Q: What does PET-OMat-S (machine-learned potential) give for tetragonal Y₄NbN₅ in I4, #79 (remark: without LO-TO splitting)?
A: The ω_max(Γ) is 496 cm-1.

Q: What does GGA-PBEsol give for orthorhombic FeIr₂Rh in Pmm2, #25 (remark: not the ground state; without LO-TO splitting)?
A: The ω_max(Γ) is 232 cm-1.

Q: What does GGA-PBEsol give for orthorhombic ordered Ga₀.₂Al₀.₈N in Immm, #71 (remark: without LO-TO splitting)?
A: The ω_max(Γ) is 770 cm-1.

Q: What does PET-OMat-S (machine-learned potential) give for monoclinic Ni₈Ga₂Sb in C2/m, #12 (remark: without LO-TO splitting)?
A: The ω_max(Γ) is 257 cm-1.

Task: estimate the MACE-MPA-0 (machine-learned potential) result for rhombohedral Ca₄Pt₃ in R-3m, #166 (remark: without LO-TO splitting).
Answer: ω_max(Γ) 216 cm-1

Task: estimate the MACE-MPA-0 (machine-learned potential) result for tetragonal MoFePtNi in I-4m2, #119 (remark: without LO-TO splitting).
Answer: ω_max(Γ) 218 cm-1

Task: estimate the PET-OMat-S (machine-learned potential) result for NaZr2AsTe2 in R-3m (remark: without LO-TO splitting).
Answer: ω_max(Γ) 245 cm-1

Task: estimate the PET-MAD-S 1.6 (machine-learned potential) result for BaGeAs2 in I-42d (remark: without LO-TO splitting).
Answer: ω_max(Γ) 267 cm-1

Q: What does GGA-PBEsol give for Ti3Ni3Ge2Si in P-62m (remark: without LO-TO splitting)?
A: The ω_max(Γ) is 394 cm-1.

Q: What does GGA-PBEsol give for monoclinic Sr₂ZnNBi in P2₁/m, #11 (remark: without LO-TO splitting)?
A: The ω_max(Γ) is 606 cm-1.

Q: What does HSE12s give for trigonal Rb₂LiTiCl₆ in P-3m1, #164 (remark: without LO-TO splitting)?
A: The ω_max(Γ) is 383 cm-1.

Task: estimate the GGA-PBEsol result for rhombohedral Ru₂IrCo₄ in R3m, #160 (remark: without LO-TO splitting).
Answer: ω_max(Γ) 282 cm-1